{"compound": "SiH3Br on Si-terminated C54-TiSi2(111)", "method": "rev-vdW-DF2", "remark": "a pose with a barely broken bond is lower; some starts fell apart, so it may be short-lived", "length of the Si–H bond in the adsorbed state [Å]": 1.49, "length of the Si–Br bond in the adsorbed state [Å]": 2.24}